the dissociation of SiF$_{4}$* into SiF$_{3}$* and F* on the Si-terminated (112) surface of tetragonal WSi$_{2}$ precovered with 14.5 Si/nm² (A = 1.24 nm²) was studied in harmonic transition-state theory on rev-vdW-DF2 (remark: this method missed its lab check on clean surfaces' barriers; an adsorbed state may be short-lived; the barrier may be far too high, as the path may not begin at the reactant's lowest pose; the search may have missed a lower arrangement of the layer; DFT didn't follow the whole path), where its log10(k$_{f}$/s⁻¹) at 200 °C equals 4.2, its log10(k$_{f}$/s⁻¹) at 300 °C equals 5.5 and its log10(k$_{f}$/s⁻¹) at 400 °C equals 6.4.
Within harmonic transition-state theory on r2SCAN+rVV10//rev-vdW-DF2, the reaction iPr-amd* → CH3CH(CH3)NCCH3* + CH3CH(CH3)N* on Al/Cu-terminated η2-CuAl(001) (axes b < c < a) (iPr-amd: N,N'-diisopropylacetamidinate) (remark: the same calculation in rev-vdW-DF2 missed its lab check on barriers) is found to have a log10(k$_{f}$/s⁻¹) at 200 °C of -0.7, a log10(k$_{f}$/s⁻¹) at 300 °C of 1.6, a log10(k$_{f}$/s⁻¹) at 400 °C of 3.2 and a log10 of the backward rate constant in site⁻¹ s⁻¹ at 300 °C and unit coverages of 1.4.
the bond-breaking step RhCl(PF3)2* → Rh(PF3)2* + Cl* on boron-precovered rhodium (211), 11.2 B nm⁻² (1.78 nm² cell) was studied in harmonic transition-state theory on RPBE//rev-vdW-DF2 (remark: the surface itself rearranges; a bond is so stretched that an adsorbate may be little more than its pieces; it may split as it lands; only an estimate, as no saddle converged; may be too fast, as any rise to the separated fragments isn't counted), where its log10(k$_{f}$/s⁻¹) at 200 °C equals 10.6, its log10(k$_{f}$/s⁻¹) at 300 °C equals 11.0 and its log10(k$_{f}$/s⁻¹) at 400 °C equals 11.2.
the reaction ZrCpCl3* → ZrCpCl2* + Cl* on Si-terminated ZrSi2(021) (axes c < a < b) was studied in harmonic transition-state theory on RPBE//rev-vdW-DF2 (remark: the barrier may be too low, as DFT didn't follow the whole path; the reactant is unbound in this method, so this means little), where its log10(k$_{f}$/s⁻¹) at 200 °C equals 11.0, its log10(k$_{f}$/s⁻¹) at 300 °C equals 11.3 and its log10(k$_{f}$/s⁻¹) at 400 °C equals 11.5.
the surface reaction CH$_{3}$C(O)$_{2}$CHCO_ads → CH$_{3}$C(CH)(O)O_ads + CO_ads over Ir(100) was studied in harmonic transition-state theory on rev-vdW-DF2 (remark: this method missed its lab check on barriers), where its log10(k$_{f}$/s⁻¹) at 200 °C equals 5.8, its log10(k$_{f}$/s⁻¹) at 300 °C equals 7.3, its log10(k$_{f}$/s⁻¹) at 400 °C equals 8.3 and its log10 of the backward rate constant in site⁻¹ s⁻¹ at 300 °C and unit coverages equals 0.8.
the reaction Hf(HCl)Cp2NCl* → HfCp2NCl* + HCl* on Hf/N-terminated HfN(100) was studied in harmonic transition-state theory on r2SCAN+rVV10//rev-vdW-DF2 (remark: the same calculation in rev-vdW-DF2 missed its lab check on barriers; a reactant or product has no intact minimum), where its log10(k$_{f}$/s⁻¹) at 200 °C equals 12.4, its log10(k$_{f}$/s⁻¹) at 300 °C equals 12.4 and its log10(k$_{f}$/s⁻¹) at 400 °C equals 12.4.
Within harmonic transition-state theory on r2SCAN+rVV10//rev-vdW-DF2, the reaction AlHI2* → AlI2* + H* on Al-terminated D023-ZrAl3(110) (remark: the same calculation in rev-vdW-DF2 missed its lab check on barriers) is found to have a log10(k$_{f}$/s⁻¹) at 200 °C of 9.7, a log10(k$_{f}$/s⁻¹) at 300 °C of 10.4, a log10(k$_{f}$/s⁻¹) at 400 °C of 10.8, a log10 of the backward rate constant in site⁻¹ s⁻¹ at 300 °C and unit coverages of 11.5 and a log10 of the reaction probability per gas-surface collision at 300 °C of 0.0.
Within harmonic transition-state theory on rev-vdW-DF2, SiH$_{3}$SiHSiH$_{2}$* dissociation into SiH$_{2}$SiH* and SiH$_{3}$* on the Co/Si-terminated CoSi$_{2}$(110) surface (remark: this method missed its lab check on barriers; the saddle is mainly another motion than the bond's breaking) is found to have a log10(k$_{f}$/s⁻¹) at 200 °C of 11.6, a log10(k$_{f}$/s⁻¹) at 300 °C of 11.7, a log10(k$_{f}$/s⁻¹) at 400 °C of 11.7 and a log10 of the backward rate constant in site⁻¹ s⁻¹ at 300 °C and unit coverages of 4.2.
Within harmonic transition-state theory on RPBE//rev-vdW-DF2, the reaction Mo(PhEt)2* → Mo(PhEt)* + PhEt* on Mo(110) precovered with 4.6 NH per nm² (1.75 nm² cell, PhEt: ethylbenzene) (remark: the path may rise further; only an estimate, as no saddle converged; may be too fast, as any rise to the separated fragments isn't counted; the reactant is unbound in this method, so this means little) is found to have a log10(k$_{f}$/s⁻¹) at 200 °C of -1.0, a log10(k$_{f}$/s⁻¹) at 300 °C of 1.3 and a log10(k$_{f}$/s⁻¹) at 400 °C of 3.0.
Al–amidinate bond cleavage in Al(CH$_{3}$CH(CH$_{2}$)CH$_{3}$)(Me-amd)* yielding Al(CH$_{3}$CH(CH$_{2}$)CH$_{3}$)* + Me-amd* on RuAl(110) with Al/Ru termination (Me-amd: N,N'-dimethylacetamidinate) was studied in harmonic transition-state theory on rev-vdW-DF2 (remark: this method missed its lab check on barriers), where its log10(k$_{f}$/s⁻¹) at 200 °C equals 8.9, its log10(k$_{f}$/s⁻¹) at 300 °C equals 9.4, its log10(k$_{f}$/s⁻¹) at 400 °C equals 9.8 and its log10 of the backward rate constant in site⁻¹ s⁻¹ at 300 °C and unit coverages equals 10.6.
Within harmonic transition-state theory on rev-vdW-DF2, the reaction Al(dmap)I2* → Al(dmap)I* + I* on Al-terminated NiAl(100) (dmap: 1-dimethylamino-2-propoxide) (remark: this method missed its lab check on barriers; no saddle, as the path falls straight to the products) is found to have a log10(k$_{f}$/s⁻¹) at 200 °C of 11.8, a log10(k$_{f}$/s⁻¹) at 300 °C of 12.0, a log10(k$_{f}$/s⁻¹) at 400 °C of 12.1, a log10 of the backward rate constant in site⁻¹ s⁻¹ at 300 °C and unit coverages of 8.7 and a log10 of the reaction probability per gas-surface collision at 300 °C of 0.0.
the reaction Al(acac)(CH3)* → Al(CH3)* + acac* on Al/Cu-terminated θ-CuAl2(101) (acac: acetylacetonate) was studied in harmonic transition-state theory on rev-vdW-DF2 (remark: this method missed its lab check on barriers; a much lower path may exist; DFT didn't follow the whole path), where its log10(k$_{f}$/s⁻¹) at 200 °C equals -0.1, its log10(k$_{f}$/s⁻¹) at 300 °C equals 2.6, its log10(k$_{f}$/s⁻¹) at 400 °C equals 4.4 and its log10 of the backward rate constant in site⁻¹ s⁻¹ at 300 °C and unit coverages equals 6.8.
the reaction Ti(N(CH3)2)4* → Ti(CH3NCH2)(N(CH3)2)3* + H* on Si-terminated C54-TiSi2(111) precovered with 5.5 I per nm² (A = 1.82 nm²) was studied in harmonic transition-state theory on RPBE//rev-vdW-DF2 (remark: the barrier may be too high, as the path starts above the reactants' lowest state; may be too fast, as any rise to the separated fragments isn't counted; the reactant is unbound in this method, so this means little), where its log10(k$_{f}$/s⁻¹) at 200 °C equals 2.5, its log10(k$_{f}$/s⁻¹) at 300 °C equals 4.1 and its log10(k$_{f}$/s⁻¹) at 400 °C equals 5.3.
H$_{2}$O(ads) → OH(ads) + H(ads) on chd-precovered (1.2 nm⁻²) Ru(10-15) (1.69 nm² cell, chd: 1,3-cyclohexadiene) was studied in harmonic transition-state theory on optB88-vdW//rev-vdW-DF2 (remark: the same calculation in rev-vdW-DF2 missed its lab check on clean surfaces' barriers), where its log10(k$_{f}$/s⁻¹) at 200 °C equals 7.9, its log10(k$_{f}$/s⁻¹) at 300 °C equals 8.7, its log10(k$_{f}$/s⁻¹) at 400 °C equals 9.3 and its log10 of the backward rate constant in site⁻¹ s⁻¹ at 300 °C and unit coverages equals 1.3.
Within harmonic transition-state theory on rev-vdW-DF2, the reaction Mo(cyclo[CCHCHCHCHCH])(C6H6)* → Mo(C6H6)* + cyclo[CCHCHCHCHCH]* on Mo/Si-terminated tetragonal MoSi2(110) (remark: this method missed its lab check on barriers) is found to have a log10(k$_{f}$/s⁻¹) at 200 °C of 4.7, a log10(k$_{f}$/s⁻¹) at 300 °C of 6.1, a log10(k$_{f}$/s⁻¹) at 400 °C of 7.2 and a log10 of the backward rate constant in site⁻¹ s⁻¹ at 300 °C and unit coverages of 5.9.
the reaction Al(Me-amd)Cl2* → Al(Me-amd)Cl* + Cl* on Al-terminated Ni2Al3(10-11) (Me-amd: N,N'-dimethylacetamidinate) was studied in harmonic transition-state theory on rev-vdW-DF2 (remark: this method missed its lab check on barriers; the barrier may be far too high, as the path may not begin at the reactant's lowest pose), where its log10(k$_{f}$/s⁻¹) at 200 °C equals 8.1, its log10(k$_{f}$/s⁻¹) at 300 °C equals 9.2, its log10(k$_{f}$/s⁻¹) at 400 °C equals 9.9, its log10 of the backward rate constant in site⁻¹ s⁻¹ at 300 °C and unit coverages equals 5.1 and its log10 of the reaction probability per gas-surface collision at 300 °C equals 0.0.
Within harmonic transition-state theory on RPBE//rev-vdW-DF2, the dissociation of surface-bound SiI$_{2}$OC(CH$_{3}$)(CHC(CH$_{3}$)(O)) into surface-bound acetylacetonate (acac) and SiI$_{2}$ on Sc/Si-terminated ScSi(010) (axes c < a < b) (acac: acetylacetonate) (remark: only an estimate, as no saddle converged; a reactant or product has no intact minimum; further bonds break past the saddle) is found to have a log10(k$_{f}$/s⁻¹) at 200 °C of 9.8, a log10(k$_{f}$/s⁻¹) at 300 °C of 10.3 and a log10(k$_{f}$/s⁻¹) at 400 °C of 10.6.
Within harmonic transition-state theory on rev-vdW-DF2, the reaction Ni(EtCp)2* → Ni(cyclo[C(CHCH3)CHCHCHCH])(EtCp)* + H* on Ni/Si-terminated NiSi(111) precovered with 3.9 I per nm² (1.54 nm² cell) (remark: this method missed its lab check on clean surfaces' barriers; the layer rearranges into a higher form than its reference, and a lower one may exist; may be too fast, as any rise to the separated fragments isn't counted) is found to have a log10(k$_{f}$/s⁻¹) at 200 °C of 4.3, a log10(k$_{f}$/s⁻¹) at 300 °C of 5.9 and a log10(k$_{f}$/s⁻¹) at 400 °C of 7.0.
the surface reaction C5H5* + O* → cyclo[CCHCHCHCH]* + OH* over Pt(111) was studied in harmonic transition-state theory on optB88-vdW//rev-vdW-DF2 (remark: the same calculation in rev-vdW-DF2 missed its lab check on barriers), where its base-10 logarithm of the per-site forward rate constant in s⁻¹ at 200 °C and unit coverages equals -3.3, its base-10 logarithm of the per-site forward rate constant in s⁻¹ at 300 °C and unit coverages equals -0.4, its base-10 logarithm of the per-site forward rate constant in s⁻¹ at 400 °C and unit coverages equals 1.7 and its log10 of the backward rate constant in site⁻¹ s⁻¹ at 300 °C and unit coverages equals 6.4.
Within harmonic transition-state theory on r2SCAN+rVV10//rev-vdW-DF2, TaI$_{5}$* + Si* → TaI$_{4}$* + SiI* on Si-terminated TaSi$_{2}$(10-12) with a Si precoverage of 11.8 per nm² (A = 1.53 nm²) (remark: the same calculation in rev-vdW-DF2 missed its lab check on clean surfaces' barriers; an adsorbed state may be short-lived; the surface itself rearranges; the barrier may be too high, as the path starts above the reactants' lowest state; may be too fast, as any rise to the separated fragments isn't counted) is found to have a base-10 logarithm of the per-site forward rate constant in s⁻¹ at 200 °C and unit coverages of 1.2, a base-10 logarithm of the per-site forward rate constant in s⁻¹ at 300 °C and unit coverages of 3.2 and a base-10 logarithm of the per-site forward rate constant in s⁻¹ at 400 °C and unit coverages of 4.6.
surface RhCl(CO)$_{2}$ splitting into RhCl(CO) and CO, all adsorbed, on Al/Rh-terminated RhAl(110) precovered with 3.0 CH$_{3}$CH(CH$_{2}$)CH$_{3}$ per nm² (A = 1.01 nm²) was studied in harmonic transition-state theory on RPBE//rev-vdW-DF2 (remark: may be too fast, as any rise to the separated fragments isn't counted), where its log10(k$_{f}$/s⁻¹) at 200 °C equals 10.3, its log10(k$_{f}$/s⁻¹) at 300 °C equals 10.8, its log10(k$_{f}$/s⁻¹) at 400 °C equals 11.2 and its log₁₀ of the reaction probability per gas-surface collision at 300 °C, without blocking by the layer equals -1.8.
Within harmonic transition-state theory on RPBE//rev-vdW-DF2, TiCl$_{4}$* + H* → TiCl$_{3}$* + HCl* on Ti$_{5}$Si$_{3}$(0001) (Si/Ti termination) (remark: the program warned about an electronic state; a much lower path may exist; the path's real top is probably higher; only an estimate, as no saddle converged) is found to have a base-10 logarithm of the per-site forward rate constant in s⁻¹ at 200 °C and unit coverages of -13.1, a base-10 logarithm of the per-site forward rate constant in s⁻¹ at 300 °C and unit coverages of -8.3, a base-10 logarithm of the per-site forward rate constant in s⁻¹ at 400 °C and unit coverages of -5.0 and a log10 of the backward rate constant in site⁻¹ s⁻¹ at 300 °C and unit coverages of 2.2.
the reaction SiH2I2* → SiHI2* + H* on Ni-terminated δ-Ni2Si(100) (axes b < a < c) precovered with 2.9 PF3 per nm² (1.05 nm² cell) was studied in harmonic transition-state theory on rev-vdW-DF2 (remark: this method missed its lab check on clean surfaces' barriers; the layer rearranges into a higher form than its reference, and a lower one may exist; a pose with a barely broken bond is lower; an adsorbate has partly split; an adsorbed state may be short-lived; it may split as it lands), where its log10(k$_{f}$/s⁻¹) at 200 °C equals 13.0, its log10(k$_{f}$/s⁻¹) at 300 °C equals 13.1 and its log10(k$_{f}$/s⁻¹) at 400 °C equals 13.1.
SiH$_{3}$N(CH$_{3}$)$_{2}$* dissociation to N(CH$_{3}$)$_{2}$* and SiH$_{3}$* on the Si-terminated NbSi$_{2}$(10-12) surface at a precoverage of 9.1 Cl nm⁻² (A = 1.53 nm²) was studied in harmonic transition-state theory on RPBE//rev-vdW-DF2 (remark: the surface itself rearranges; an adsorbed state may be short-lived; the layer has a lower arrangement that the search missed; the layer rearranges into a higher form than its reference, and a lower one may exist; the search may have missed a lower arrangement of the layer; may include a further rebuilding of the surface; may be too fast, as any rise to the separated fragments isn't counted; the reactant is unbound in this method, so this means little), where its log10(k$_{f}$/s⁻¹) at 200 °C equals -12.0, its log10(k$_{f}$/s⁻¹) at 300 °C equals -8.2 and its log10(k$_{f}$/s⁻¹) at 400 °C equals -5.6.
Within harmonic transition-state theory on rev-vdW-DF2, the reaction Co(CO)3(NO)* → Co(CO)3* + NO* on Al/Co-terminated CoAl(110) precovered with 3.3 C2H5 per nm² (0.91 nm² cell) (remark: this method missed its lab check on clean surfaces' barriers; the barrier may be too high, as the path starts above the reactants' lowest state; the program warned about an electronic state; may be too fast, as any rise to the separated fragments isn't counted) is found to have a log10(k$_{f}$/s⁻¹) at 200 °C of 4.9, a log10(k$_{f}$/s⁻¹) at 300 °C of 6.5, a log10(k$_{f}$/s⁻¹) at 400 °C of 7.5 and a log₁₀ of the reaction probability per gas-surface collision at 300 °C, without blocking by the layer of 0.0.
BH$_{2}$N(C(CH$_{3}$)(NCH$_{3}$))(CH$_{3}$)* → BHN(C(CH$_{3}$)(NCH$_{3}$))(CH$_{3}$)* + H* on the Ni(111) surface was studied in harmonic transition-state theory on optB88-vdW//rev-vdW-DF2 (remark: the same calculation in rev-vdW-DF2 missed its lab check on barriers; a lower, chelated state may have been missed), where its log10(k$_{f}$/s⁻¹) at 200 °C equals 11.9, its log10(k$_{f}$/s⁻¹) at 300 °C equals 12.2 and its log10(k$_{f}$/s⁻¹) at 400 °C equals 12.5.
Within harmonic transition-state theory on r2SCAN+rVV10//rev-vdW-DF2, the formation of SiH$_{2}$N(CH$_{3}$)$_{2}$* and H* from SiH$_{3}$N(CH$_{3}$)$_{2}$* on the Co/Si-terminated CoSi(100) slab at an initial coverage of 13.7 Si* per nm² (A = 1.17 nm²) (remark: the same calculation in rev-vdW-DF2 missed its lab check on clean surfaces' barriers; the slab's lower magnetic state isn't used; may be too fast, as any rise to the separated fragments isn't counted) is found to have a log10(k$_{f}$/s⁻¹) at 200 °C of 5.0, a log10(k$_{f}$/s⁻¹) at 300 °C of 6.3, a log10(k$_{f}$/s⁻¹) at 400 °C of 7.2 and a log10 of the reaction probability per gas-surface collision at 300 °C of -2.9.